First-principles data

According to mBEEF, rock-salt strontium selenide (-2.4% biaxial strain in the (001) plane) has an E_strained − E_unstrained of 14.18 meV per atom and a mean in-plane stress (negative in compression) of -3.012 GPa.

At the vdW-DF2 level, tantalum phosphide [I41md] (-1.6% biaxial strain in the (001) plane) shows an E_strained − E_unstrained of 9.946 meV per atom and a mean in-plane stress (negative in compression) of -5.903 GPa.

According to PET-OMat-S+D3(BJ) (machine-learned potential), zinc selenide (+4.5% uniaxial strain along [110], other dimensions held) has an E_strained − E_unstrained of 14.28 meV per atom and a uniaxial tensile stress (negative in compression) of 4.347 GPa.

According to Buckingham (force field), titanium dioxide-II [Pbcn] (-0.5% biaxial strain in the (001) plane) has an E_strained − E_unstrained of 0.629 meV per atom and a mean in-plane stress (negative in compression) of -2.050 GPa.